{"compound": "Cd₅S₂Te₃", "space_group": "Imm2, #44", "system": "(100) facet, 6.6 Å film", "method": "LDA", "remark": "doubtful: it includes the strain energy of another functional's geometry", "specific surface energy [J m-2]": 0.40}
{"compound": "Sc4SnBiN2", "space_group": "P-6m2", "system": "(11-20) surface, 5.0 Å film", "method": "PET-OMat-S (machine-learned potential)", "specific surface energy [J m-2]": 1.12}